DFT results

We ran DFT-PBEsol on a sheet of InF and found that its VBM depth below vacuum is 4.8 eV.
We ran PBEsol+SOC on a sheet of MoSTe (remark: doubtful) and found that its VBM depth below vacuum is 5.9 eV.
When a sheet of ZrS2 (-1.5% uniaxial strain along a shortest lattice vector) is calculated with PBE0@PBE, the VBM depth below vacuum is 7.3 eV.
We ran HSEsol on a 2D form of MnBiSbTe4 and found that its VBM depth below vacuum is 5.1 eV.
We ran TPSS on a 2D form of molybdenum trioxide (MoO3) (+0.8% in-plane biaxial strain) and found that its VBM depth below vacuum is 8.6 eV.
When a 2D form of CdBiS2Cl is calculated with DFT-PBE, the VBM depth below vacuum is 5.9 eV.
We ran PBE+D3 on a 2D form of AgBiCl4 (uniaxial strain of +4% parallel to the shortest primitive vector) and found that its VBM depth below vacuum is 6.3 eV.
When a 2D form of hafnium ditelluride (HfTe2) is calculated with DFT (r2SCAN), the VBM depth below vacuum is 4.8 eV.
When a 2D form of In3Al2GaO6 is calculated with DFT (LDA) (remark: doubtful), the VBM depth below vacuum is 5.5 eV.
When a 2D form of Sn4SeS7 is calculated with rVV10 (remark: doubtful), the VBM depth below vacuum is 6.7 eV.
When a sheet of HfZrS3Se is calculated with DFT-PBEsol, the VBM depth below vacuum is 6.0 eV.
We ran DFT-PBEsol on a 2D form of boron nitride (BN) and found that its VBM depth below vacuum is 5.9 eV.
When a 2D form of Sn2Pb2S3Te is calculated with DFT (LDA) (remark: doubtful), the VBM depth below vacuum is 3.5 eV.
When a 2D form of indium monoselenide (InSe) (-1.5% in-plane biaxial strain) is calculated with TPSS, the VBM depth below vacuum is 6.1 eV.
We ran revPBE+D3(BJ) on a 2D form of In3GaSe3S (+2.4% in-plane biaxial strain) and found that its VBM depth below vacuum is 5.9 eV.
When a 2D form of PtZrSnSe6 is calculated with r²SCAN+SOC, the VBM depth below vacuum is 5.9 eV.
We ran DFT (r2SCAN) on a 2D form of platinum diselenide (PtSe2) and found that its VBM depth below vacuum is 6.0 eV.
We ran DFT-PBE on a 2D form of SnSb2Te4 (-1.2% in-plane biaxial strain) and found that its VBM depth below vacuum is 4.8 eV.
When a 2D form of HfSSe is calculated with DFT-PBE, the VBM depth below vacuum is 5.8 eV.
We ran DFT-PBE on a 2D form of hafnium disulfide (HfS2) (uniaxial strain of +2% parallel to the shortest primitive vector) and found that its VBM depth below vacuum is 6.4 eV.
When a sheet of In3GaSe4 is calculated with DFT (LDA) (remark: doubtful), the VBM depth below vacuum is 6.1 eV.
When a 2D form of germanium monosulfide (GeS) (constrained to the GeSe lattice) is calculated with HSE06@PBE, the VBM depth below vacuum is 5.4 eV.
When a sheet of GaSbBr6 (+1.5% biaxial strain in its plane) is calculated with DFT-PBE, the VBM depth below vacuum is 6.8 eV.
We ran PBEsol+SOC on a sheet of ScGe2SbS5 (+1% biaxial strain in its plane) (remark: doubtful) and found that its VBM depth below vacuum is 6.5 eV.